First-principles data

Task: estimate the HSE06 on r²SCAN+rVV10 geometries result for Hf$_{0.5}$Zr$_{0.5}$O$_{2}$ (polar orthorhombic, Pca2_1) co-doped with La on 6.25% and Ce on 3.12% of cation sites, with charge-compensating vacancies on 1.56% of the O sublattice (unstressed, one Zr$_{15}$Hf$_{14}$La$_{2}$CeO$_{63}$ SQS, +P to −P along the lowest unconstrained path located, 32 f.u. switched) (remark: not checked against measurements).
Answer: switching barrier 33.9 meV per formula unit

Task: estimate the HSE06 on r²SCAN+rVV10 geometries result for Pca2₁ Hf$_{0.5}$Zr$_{0.5}$O$_{2}$ (biaxially strained (0%) (101) film, single Hf$_{16}$Zr$_{16}$O$_{64}$ SQS, coherent polarization reversal by exchange of the polar and nonpolar spacer layers) (remark: not checked against measurements; may be too low, as this method's own top may lie elsewhere; another path to the same state is lower).
Answer: switching barrier 41.5 meV per formula unit

Task: estimate the r²SCAN+rVV10 result for terbium-doped HfO$_{2}$ in the polar Pca2_1 phase, Tb on 12.5% of cation sites with compensating V_O on 3.12% of O sites (stress-free, one SQS (Hf$_{28}$Tb$_{4}$O$_{62}$), homogeneous switching, polar layers become spacers and spacers become polar) (remark: not checked against measurements).
Answer: switching barrier 50.4 meV per formula unit, energy of the reversed state relative to the start, with the dopants left in place 43.5 meV per formula unit and spontaneous polarization (half the charge switched along c) 43.0 μC/cm²

Task: estimate the r²SCAN result for Hf$_{0.5}$Zr$_{0.5}$O$_{2}$ (polar orthorhombic, No. 29) doped with Al on 6.25% of cation sites and H on 3.12% of anion sites (stress-free, one Hf$_{15}$Zr$_{15}$Al$_{2}$O$_{62}$H$_{2}$ SQS, homogeneous ferroelectric reversal, oxygen shifting across the cation planes via the Pbcm phase) (remark: not checked against measurements).
Answer: switching barrier 174.8 meV per formula unit, energy of the reversed state relative to the start, with the dopants left in place 33.1 meV per formula unit and spontaneous polarization (half the charge switched along c) 75.3 μC/cm²

Q: What does DFT-LDA give for polar o-HfO$_{2}$ co-doped on the cation sublattice with Ca (6.25%) and Nb (12.5%) (stress-free, one Hf$_{26}$Nb$_{4}$Ca$_{2}$O$_{64}$ SQS, homogeneous ferroelectric reversal along the tetragonal-mediated path) (remark: not checked against measurements; the tetragonal structure is distorted)?
A: The switching barrier is 56.7 meV per formula unit, the energy of the reversed state relative to the start, with the dopants left in place is -15.4 meV per formula unit and the spontaneous polarization (half the charge switched along c) is 55.7 μC/cm².

Q: What does DFT-LDA give for HfO$_{2}$ (polar orthorhombic, Pca2_1) co-doped with La on 3.12% and Y on 3.12% of cation sites, with charge-compensating vacancies on 1.56% of the O sublattice (unstressed, one Hf$_{30}$LaYO$_{63}$ SQS, +P to −P along the lowest unconstrained path located, 32 f.u. switched) (remark: not checked against measurements)?
A: The switching barrier is 47.0 meV per formula unit.

Task: estimate the r²SCAN result for (Mg, Hf)-codoped w-Al$_{0.75}$Sc$_{0.25}$N with Mg on 4.17% and Hf on 4.17% of cation sites (unstressed, one Al$_{32}$Sc$_{12}$Hf$_{2}$Mg$_{2}$N$_{48}$ SQS, +P to −P along the lowest unconstrained path located, 48 f.u. switched) (remark: not checked against measurements).
Answer: switching barrier 67.0 meV per formula unit

Q: What does DFT-LDA give for scandium-doped HfO$_{2}$ in the polar Pca2_1 phase, Sc on 6.25% of cation sites with compensating V_O on 1.56% of O sites (biaxially strained (+2%) (001) film, single Hf$_{30}$Sc$_{2}$O$_{63}$ SQS, coherent polarization reversal by exchange of the polar and nonpolar spacer layers) (remark: not checked against measurements)?
A: The switching barrier is 24.6 meV per formula unit, the energy of the reversed state relative to the start, with the dopants left in place is 8.4 meV per formula unit and the spontaneous polarization (half the charge switched along c) is 47.3 μC/cm².

Q: What does DFT-LDA give for (Be, Ti)-codoped w-AlN with Be on 12.5% and Ti on 12.5% of cation sites (no applied stress, one quasirandom Al$_{36}$Be$_{6}$Ti$_{6}$N$_{48}$ supercell, single-domain homogeneous reversal by way of the h-BN-type structure) (remark: not checked against measurements)?
A: The switching barrier is 109.9 meV per formula unit, the energy of the reversed state relative to the start, with the dopants left in place is -0.5 meV per formula unit and the spontaneous polarization (half the charge switched along c) is 129.6 μC/cm².

Q: What does HSE06 on r²SCAN+rVV10 geometries give for polar o-ZrO$_{2}$ co-doped on the cation sublattice with Ba (6.25%) and Nb (12.5%) (stress-free, one Zr$_{26}$Nb$_{4}$Ba$_{2}$O$_{64}$ SQS, homogeneous ferroelectric reversal along the tetragonal-mediated path) (remark: not checked against measurements)?
A: The switching barrier is 21.1 meV per formula unit.

Q: What does HSE06 on r²SCAN+rVV10 geometries give for polar o-ZrO$_{2}$ co-doped on the cation sublattice with Ca (6.25%) and Nb (12.5%) (stress-free, one Zr$_{26}$Nb$_{4}$Ca$_{2}$O$_{64}$ SQS, homogeneous ferroelectric reversal, oxygen shifting across the cation planes via the Pbcm phase) (remark: not checked against measurements)?
A: The switching barrier is 150.7 meV per formula unit.

Task: estimate the r²SCAN+rVV10 result for polar o-HfO$_{2}$ co-doped on the cation sublattice with Ca (6.25%) and Ta (12.5%) (unstressed, one Hf$_{26}$Ta$_{4}$Ca$_{2}$O$_{64}$ SQS, +P to −P along the lowest unconstrained path located, 32 f.u. switched) (remark: not checked against measurements).
Answer: switching barrier 48.2 meV per formula unit

Q: What does HSE06 on r²SCAN+rVV10 geometries give for (Li, Hf)-codoped w-AlN with Li on 8.33% and Hf on 16.7% of cation sites (no applied stress, one quasirandom Al$_{36}$Hf$_{8}$Li$_{4}$N$_{48}$ supercell, single-domain homogeneous reversal by way of the h-BN-type structure) (remark: not checked against measurements)?
A: The switching barrier is 101.6 meV per formula unit.

Q: What does r²SCAN give for (Ca, Hf)-codoped w-AlN with Ca on 8.33% and Hf on 8.33% of cation sites (biaxially strained (0%) (0001) film, single Al$_{40}$Ca$_{4}$Hf$_{4}$N$_{48}$ SQS, coherent polarization reversal through the layered hexagonal phase) (remark: not checked against measurements)?
A: The switching barrier is 369.7 meV per formula unit, the energy of the reversed state relative to the start, with the dopants left in place is 16.0 meV per formula unit and the spontaneous polarization (half the charge switched along c) is 122.6 μC/cm².

Task: estimate the DFT-LDA result for strontium-doped Hf$_{0.5}$Zr$_{0.5}$O$_{2}$ in the polar Pca2_1 phase, Sr on 3.12% of cation sites with compensating V_O on 1.56% of O sites ((001) epitaxial film, biaxial strain of +1%, alloy modelled by one Zr$_{16}$Hf$_{15}$SrO$_{63}$ SQS, spatially uniform switching by oxygen transit through the metal planes, via Pbcm) (remark: not checked against measurements).
Answer: switching barrier 145.2 meV per formula unit, energy of the reversed state relative to the start, with the dopants left in place 0.5 meV per formula unit and spontaneous polarization (half the charge switched along c) 65.4 μC/cm²

Task: estimate the DFT-LDA result for wurtzite AlN with Mg on 16.7% of the cation sites and Hf on 16.7% of the cation sites ((0001) film at +1% biaxial strain, one quasi-random Al32Mg8Hf8N48 cell, lowest unconstrained path found for polarization reversal in 48 formula units) (remark: not checked against measurements).
Answer: switching barrier 58.0 meV per formula unit

Q: What does r²SCAN+rVV10 give for polar orthorhombic ZrO$_{2}$ (S.G. 29, Pca21), 1.56% O site vacancies, uncompensated (biaxially strained (0%) (111) film, Zr$_{32}$O$_{63}$ cell, single-domain reversal with the polar and non-polar spacer layers swapping roles) (remark: not checked against measurements)?
A: The switching barrier is 41.7 meV per formula unit, the energy of the reversed state relative to the start, with the dopants left in place is 7.8 meV per formula unit, the spontaneous polarization (half the charge switched along c) is 54.4 μC/cm² and the spontaneous polarization (normal to the film) is 31.8 μC/cm².

Q: What does GGA-PBEsol give for wurtzite AlN with Ca on 8.33% of the cation sites and Zr on 8.33% of the cation sites ((0001) film at -2% biaxial strain, one quasi-random Al40Ca4Zr4N48 cell, lowest unconstrained path found for polarization reversal in 48 formula units) (remark: not checked against measurements)?
A: The switching barrier is 76.3 meV per formula unit.

Q: What does r²SCAN+rVV10 give for magnesium-doped HfO$_{2}$ in the polar Pca2_1 phase, Mg on 6.25% of cation sites with compensating V_O on 3.12% of O sites (uniform switching through the tetragonal structure, (111) film, ε$_{biax}$ = 0%, one quasirandom Hf$_{30}$Mg$_{2}$O$_{62}$ cell) (remark: not checked against measurements; the tetragonal structure is distorted)?
A: The switching barrier is 47.3 meV per formula unit, the energy of the reversed state relative to the start, with the dopants left in place is 3.4 meV per formula unit, the spontaneous polarization (half the charge switched along c) is 46.4 μC/cm² and the spontaneous polarization (normal to the film) is 27.1 μC/cm².

Q: What does GGA-PBEsol give for wurtzite AlN with Y on 16.7% of the cation sites, with the dopants confined to every second basal plane (stress-free, Al40Y8N48 cell, uniform polarization reversal through the layered hexagonal structure) (remark: not checked against measurements)?
A: The switching barrier is 214.1 meV per formula unit and the energy of the reversed state relative to the start, with the dopants left in place is -0.1 meV per formula unit.

Task: estimate the r²SCAN result for polar orthorhombic Hf$_{0.5}$Zr$_{0.5}$O$_{2}$ (S.G. 29, Pca21), 3.12% O site vacancies, uncompensated (biaxially strained (+2%) (111) film, single Hf$_{16}$Zr$_{16}$O$_{62}$ SQS, coherent polarization reversal by exchange of the polar and nonpolar spacer layers) (remark: not checked against measurements; another path to the same state is lower).
Answer: switching barrier 68.1 meV per formula unit

Q: What does DFT-LDA give for gadolinium-doped HfO$_{2}$ in the polar Pca2_1 phase, Gd on 6.25% of cation sites with compensating V_O on 1.56% of O sites ((001) epitaxial film, biaxial strain of +3%, alloy modelled by one Hf$_{30}$Gd$_{2}$O$_{63}$ SQS, spatially uniform switching by oxygen transit through the metal planes, via Pbcm) (remark: not checked against measurements)?
A: The switching barrier is 153.0 meV per formula unit, the energy of the reversed state relative to the start, with the dopants left in place is 4.6 meV per formula unit and the spontaneous polarization (half the charge switched along c) is 69.3 μC/cm².

Task: estimate the r²SCAN+rVV10 result for (Sr, Si)-codoped w-GaN with Sr on 8.33% and Si on 8.33% of cation sites (no applied stress, one quasirandom Ga$_{40}$Sr$_{4}$Si$_{4}$N$_{48}$ supercell, single-domain homogeneous reversal by way of the h-BN-type structure) (remark: not checked against measurements).
Answer: switching barrier 459.3 meV per formula unit, energy of the reversed state relative to the start, with the dopants left in place -1.1 meV per formula unit and spontaneous polarization (half the charge switched along c) 131.2 μC/cm²

Q: What does DFT-LDA give for polar orthorhombic (Pca21) HfO2 with La on 12.5% of the cation sites and compensating vacancies on 3.12% of the O sites, with the dopants clustered on neighbouring sites (stress-free, Hf28La4O62 cell, uniform polarization reversal through the tetragonal structure) (remark: not checked against measurements; the polar phase is strongly distorted)?
A: The switching barrier is 8.9 meV per formula unit, the energy of the reversed state relative to the start, with the dopants left in place is 0.2 meV per formula unit and the spontaneous polarization (half the charge switched along c) is 39.1 μC/cm².